{"formula": "amorphous HfO2 with 6.7 OH per nm²", "case": "reaction C5H7O2* + H2 → Hacac + H* at a full inhibitor layer of acetylacetone (enol) (bound by Hacac + OH* → C5H7O2* + H2O; 3.3 per nm²), 1.19 nm² cell", "xc": "optB88-vdW//r2SCAN+rVV10", "remark": "r2SCAN+rVV10 missed its lab check on layers' densities and losses; one patch of a glass that a learned potential made", "reaction energy from the separated reactants to the separated products [eV]": 2.56}
{"formula": "decomposition of adsorbed CH3N(CH)CHCHNCH3 to adsorbed CH3NCHCH and adsorbed CH3NCH on Co/Si-terminated CoSi(100)", "xc": "rev-vdW-DF2", "remark": "not checked against measurements", "reaction energy for separately adsorbed reactants and products [eV]": -0.27}
{"formula": "OH-terminated amorphous Al2O3 (7.2 OH nm⁻²)", "case": "reaction O-H* + benzaldehyde → O-(benzaldehyde·H)*, 1.11 nm² cell", "xc": "optB88-vdW//r2SCAN+rVV10", "remark": "not checked against measurements; one patch of a glass that a learned potential made; other bonds change too; the path is probably at a poor site; the slab has a lower form", "ΔE_rxn (separated reactants → adsorbed products, surface annealed) [eV]": -0.94}
{"formula": "OH-terminated amorphous SiO2 (4.1 OH nm⁻²)", "case": "reaction O-[C5H13O2Si]* + Hf(MeCp)2Me(OMe) → O-Hf(MeCp)2(OMe)* + [C5H13O2Si]Me (Hf(MeCp)2Me(OMe) = methoxo(methyl)bis(methylcyclopentadienyl)hafnium) at a full inhibitor layer of trimethoxy(propyl)silane (bound by Si(nPr)(OMe)3 + H* → SiC5H13O2* + CH4O; 2.8 per nm²), less one molecule per cell,, 1.45 nm² cell", "xc": "HSE06-D3(BJ)//r2SCAN+rVV10", "remark": "not checked against measurements; one patch of a glass that a learned potential made; the separated products may be too high; the slab has a lower form", "reaction energy from the separated reactants to the separated products [eV]": -0.51}
{"formula": "H/Si0.5Ge0.5(100)-(2×1) at a coverage of one H on each dimer atom", "case": "etch step (*Si)SiH3 + *Ge-H → *Si + *Ge + SiH4(g) (SiH4 leaving, with a neighbour's H; once the site has reacted with 2 H2), at the Si that starts bonded to H at 1.48, H at 1.48, H at 1.49 and Si at 2.35 Å, whose 2.35 Å bond breaks, 1.22 nm² cell", "xc": "RPBE//r2SCAN+rVV10", "remark": "r2SCAN+rVV10 missed its lab check on desorption; may include the relief of strain in an etched pit; one random arrangement of the alloy", "energy of reaction to form the isolated products [eV]": 0.41, "desorption energy E_des of the volatile product [eV]": -0.17}
{"formula": "ALD surface step IrCl* + H* → Ir* + HCl* on the Al/Ir-terminated IrAl(110) slab", "xc": "rev-vdW-DF2", "remark": "this method puts whole depositions too far uphill", "reaction energy for separately adsorbed reactants and products [eV]": 1.92}
{"formula": "cleavage of hydrogen from surface-bound CH3CH(CH3)C(CH3)CH3, with CH3C(CH3)C(CH3)CH3 and H both staying adsorbed, on RuAl(100) terminated by aluminum", "xc": "rev-vdW-DF2", "remark": "not checked against measurements", "reaction energy for separately adsorbed reactants and products [eV]": 0.47}
{"formula": "loss of one Br atom from adsorbed AlH3Br to the W(110) surface, leaving AlH3* and Br*", "xc": "RPBE//rev-vdW-DF2", "remark": "this method puts whole depositions too far uphill", "reaction energy for separately adsorbed reactants and products [eV]": 0.03}
{"formula": "CH3NC* dissociation to CH3N* + C* on C49-TiSi2(021) (Si termination, a < c < b setting)", "xc": "r2SCAN+rVV10//rev-vdW-DF2", "remark": "not checked against measurements", "reaction energy for separately adsorbed reactants and products [eV]": -1.26}
{"formula": "a-HfAl2O5", "case": "reaction Hf-O + H2O → Hf-OH + H-O of one molecule with one Hf-O bond, at one 2.08 Å bond picked as typical, with the attacked Hf bonded to 7 O, and the leaving O to 1 Al and 3 Hf at angles of 100°, 100° and 115° to the bond", "xc": "r2SCAN on r2SCAN+rVV10 geometries", "remark": "the same calculation in r2SCAN+rVV10 missed its lab check on reaction energies; a learned potential made the glass; other bonds change too; the search is unsure in glasses with a metal; the molecule falls apart with no barrier; the attacked bond doesn't fully break", "ΔEr with respect to the isolated gas molecule and the empty glass host (exothermic if < 0) [eV]": 0.15}
{"formula": "decomposition of adsorbed Ti(HI)(NH)I3 to adsorbed Ti(NH)I3 and adsorbed HI on N/Ti-terminated TiN(100)", "xc": "r2SCAN+rVV10//rev-vdW-DF2", "remark": "this method puts whole depositions too far uphill", "reaction energy for separately adsorbed reactants and products [eV]": -0.13}
{"formula": "cleavage of iodine from surface-bound SiH2I, with SiH2 and I both staying adsorbed, on NbSi2(10-12) terminated by silicon", "xc": "optB88-vdW//rev-vdW-DF2", "remark": "not checked against measurements; a bond is so stretched that an adsorbate may be little more than its pieces", "reaction energy for separately adsorbed reactants and products [eV]": -0.49}